clean C54-TiSi2(001) slab, O atom (bonded to C and Si, and to Ti of the surface) of intact adsorbed SiMe3(OMe), areal coverage of 0.64 per square nanometer by r²SCAN ΔSCF on r²SCAN+rVV10 geometries (remark: its lab check passed, but had no case like this; the thin slab distorts; the surface is metastable, as it has a lower form; at best metastable, as a reacted form is lower; a bond of the surface opens) → core-level O 1s binding energy (from the Fermi level, calibrated to one measured line) 533.66 eV
TiO2(110) (rutile, clean surface), surface O atom (bonded to Ti, and to Mo of the adsorbate; 0.7 Å above the adsorbate-free surface's top heavy atom) beside reacted MoF6 (split into F4MoO (with O from the slab, on O and Ti) and 2 × F (on Ti)), areal coverage of 0.87 per square nanometer by PBEsol ΔSCF on r²SCAN+rVV10 geometries (remark: its lab check passed, but had no case like this; other products may be lower) → core-level O 1s binding energy (from the vacuum level of the adsorbate-free surface, calibrated to one measured line) 536.18 eV, core-level O 1s binding-energy shift (relative to the substrate's own line) 0.06 eV
hydroxylated monoclinic HfO2(-111), with 2.3 terminal OH and 2.3 bridging OH per nm², surface O atom (bonded to 2 H and Hf; donating an H bond to Cl; 0.4 Å above the adsorbate-free surface's top heavy atom) beside intact adsorbed NbCl5, coverage 0.76 per nm² by r²SCAN ΔSCF on r²SCAN+rVV10 geometries (remark: its lab check passed, but had no case like this; a bond of the surface opens) → core-level O 1s binding energy (from the vacuum level of the adsorbate-free surface, calibrated to one measured line) 538.86 eV, core-level O 1s binding-energy shift (relative to the substrate's own line) 3.66 eV, initial-state part of the O 1s shift (relative to the substrate's own line) 1.66 eV, final-state (screening) part of the O 1s shift (relative to the substrate's own line) 2.00 eV
amorphous Al2O3 with a surface OH density of 7.2 nm⁻², surface O atom (bonded to H and Al, and to Zr of the adsorbate; 0.2 Å above the adsorbate-free surface's top heavy atom) beside reacted Zr(NMe2)4 (turned into C8H25N4Zr (with H from the slab, on O)), areal coverage of 0.45 per square nanometer by PBEsol ΔSCF on r²SCAN+rVV10 geometries (remark: its lab check passed, but had no case like this; one small patch, and a learned potential made the glass; the surface is metastable, as it has a lower form; other products may be lower) → core-level O 1s binding energy (from the vacuum level of the adsorbate-free surface, calibrated to one measured line) 537.05 eV, core-level O 1s binding-energy shift (relative to the substrate's own line) 1.00 eV
amorphous SiO2 with 4.1 Si-CH3 per nm², O atom (bonded to H, and to Si of the surface) of intact adsorbed OH, coverage 0.69 per nm² by r²SCAN ΔSCF on r²SCAN+rVV10 geometries (remark: its lab check passed, but had no case like this; one small patch, and a learned potential made the glass; at best metastable, as a reacted form is lower; a bond of the surface opens) → core-level O 1s binding energy (from the vacuum level of the adsorbate-free surface, calibrated to one measured line) 537.39 eV, core-level O 1s binding-energy shift (relative to the substrate's own line) 0.06 eV, initial-state part of the O 1s shift (relative to the substrate's own line) -0.51 eV, final-state (screening) part of the O 1s shift (relative to the substrate's own line) 0.57 eV
hydroxylated hexagonal La2O3(0001) (10.0 OH/nm²), surface O atom (bonded to 5 La; 3.3 Å below the adsorbate-free surface's top heavy atom) beside reacted XeF2 (split into Xe (with no bond to the surface) and 2 × F (on La)), areal coverage of 0.83 per square nanometer by r²SCAN ΔSCF on r²SCAN+rVV10 geometries (remark: its lab check passed, but had no case like this; one of several forms of this termination; the surface is metastable, as it has a lower form; other products may be lower; a little less sure, as it converged slowly) → core-level O 1s binding energy (from the vacuum level of the adsorbate-free surface, calibrated to one measured line) 531.83 eV
bare Al(111) slab, O atom (bonded to N, and to Al of the surface) of intact adsorbed NO, areal coverage of 0.91 per square nanometer by RPBE ΔSCF on r²SCAN+rVV10 geometries (remark: its lab check passed, but had no case like this; at best metastable, as a reacted form is lower) → core-level O 1s binding energy (from the Fermi level, calibrated to one measured line) 530.37 eV
OH/H-terminated Ge(100)-(2×1) (one of each per dimer, all OH on the same side of the dimer row), surface O atom (bonded to H and Ge, and to Al of the adsorbate; level with the adsorbate-free surface's top heavy atom) beside the adsorbed product of the step O-H* + AlMe3 → O-AlMe2* + CH4, areal coverage of 0.78 per square nanometer by r²SCAN ΔSCF on r²SCAN+rVV10 geometries (remark: its lab check passed, but had no case like this; the product may have lower forms) → core-level O 1s binding energy (from the vacuum level of the adsorbate-free surface, calibrated to one measured line) 537.26 eV
amorphous Ta2O5 with a surface OH density of 4.7 nm⁻², surface O atom (bonded to H and Ta, and to Ti of the adsorbate; 1.1 Å below the adsorbate-free surface's top heavy atom) beside the adsorbed product of the step O-Ti(NMe2)3* + H2O → O-Ti(NMe2)2(OH)* + HNMe2 (earlier: Ti(NMe2)4 binds at O-H and loses NMe2 as HNMe2), areal coverage of 0.79 per square nanometer by HSE06 ΔSCF on r²SCAN+rVV10 geometries (remark: its lab check passed, but had no case like this; one small patch, and a learned potential made the glass; the surface is metastable, as it has a lower form; the product may have lower forms) → core-level O 1s binding energy (from the vacuum level of the adsorbate-free surface, calibrated to one measured line) 536.45 eV, core-level O 1s binding-energy shift (relative to the substrate's own line) 1.13 eV
fluorinated bixbyite Y2O3(111) surface (3.1 bridging F/nm²), surface O atom (bonded to 3 Y, and to Mo of the adsorbate; 0.2 Å below the adsorbate-free surface's top heavy atom) beside reacted MoO2Cl2 (split into ClMoO2 (on O and Y) and Cl (on Y)), areal coverage of 0.52 per square nanometer by HSE06 ΔSCF on r²SCAN+rVV10 geometries (remark: its lab check passed, but had no case like this; other products may be lower) → core-level O 1s binding energy (from the vacuum level of the adsorbate-free surface, calibrated to one measured line) 536.57 eV, core-level O 1s binding-energy shift (relative to the substrate's own line) 2.65 eV
amorphous InGaZnO4 with 6.9 OH per nm², surface O atom (bonded to H and In, and to In of the adsorbate; 0.4 Å above the adsorbate-free surface's top heavy atom) beside intact adsorbed (3-dimethylaminopropyl)dimethylindium, coverage 0.86 per nm² by r²SCAN ΔSCF on r²SCAN+rVV10 geometries (remark: its lab check passed, but had no case like this; one small patch, and a learned potential made the glass; the surface is metastable, as it has a lower form; partly dissociated, with a bond stretched by over 18%; a bond of the surface opens) → core-level O 1s binding energy (from the vacuum level of the adsorbate-free surface, calibrated to one measured line) 536.17 eV, core-level O 1s binding-energy shift (relative to the substrate's own line) 1.62 eV, initial-state part of the O 1s shift (relative to the substrate's own line) 0.55 eV, final-state (screening) part of the O 1s shift (relative to the substrate's own line) 1.07 eV
bare Co(0001), O atom (bonded to S) of intact adsorbed MeSO3H, coverage 1.19 per nm² by RPBE ΔSCF on r²SCAN+rVV10 geometries (remark: its lab check passed, but had no case like this; at best metastable, as a reacted form is lower) → core-level O 1s binding energy (from the Fermi level, calibrated to one measured line) 532.22 eV
2×1-reconstructed Si(100) slab with both atoms of every dimer singly F-terminated, O atom (in C2H5O; bonded to C, and to Si of the surface) of reacted Si(OEt)4 (split into C6H15FO3Si (with F from the slab, with no bond to the surface) and C2H5O (on Si)), areal coverage of 0.85 per square nanometer by PBEsol ΔSCF on r²SCAN+rVV10 geometries (remark: its lab check passed, but had no case like this; other products may be lower) → core-level O 1s binding energy (from the vacuum level of the adsorbate-free surface, calibrated to one measured line) 537.36 eV
Ti3AlC(001)/monoclinic HfO2(001)/Ti3AlC(001), O atom (bonded to 1 Si at 1.67 Å and 2 Hf at 2.13 to 2.24 Å; bonded to the added Si; 4.4 Å into the monoclinic HfO2(001) from the electrode's outer plane) at Si on Hf's site (2.9 Å into the monoclinic HfO2(001) from the electrode's outer plane) in a stack by r²SCAN ΔSCF (remark: atoms' shifts narrowly missed their lab check; one small model of the interface; the stack's own moments are left out; the oxide's binding energies are probably too high) → core-level O 1s binding energy (from the Fermi level, calibrated to one measured line) 532.65 eV
hydroxylated monoclinic ZrO2(-111) surface (4.5 bridging OH/nm²), O atom (bonded to C and Hf; accepting an H bond from O; one of 2 alike) of intact adsorbed Hf(OMe)4, areal coverage of 0.75 per square nanometer by r²SCAN ΔSCF on r²SCAN+rVV10 geometries (remark: its lab check passed, but had no case like this; a bond of the surface opens) → core-level O 1s binding energy (from the vacuum level of the adsorbate-free surface, calibrated to one measured line) 535.69 eV, core-level O 1s binding-energy shift (relative to the substrate's own line) 1.03 eV, initial-state part of the O 1s shift (relative to the substrate's own line) 0.02 eV, final-state (screening) part of the O 1s shift (relative to the substrate's own line) 1.01 eV
cubic (zinc-blende) ZnS(110) with a 1:1 H2S:top-layer Zn ratio, one third of the H2S split to SH + H, O atom (in HO2; bonded to H and O; donating an H bond to S) of reacted O3 (split into HO2 (with H from the slab, on S) and HOS (with SH from the slab, on Zn)), areal coverage of 0.82 per square nanometer by r²SCAN ΔSCF on r²SCAN+rVV10 geometries (remark: its lab check passed, but had no case like this; the surface is metastable, as it has a lower form; other products may be lower; less sure, as electrons probably drifted into a level that the hole pulls down) → core-level O 1s binding energy (from the vacuum level of the adsorbate-free surface, calibrated to one measured line) 537.92 eV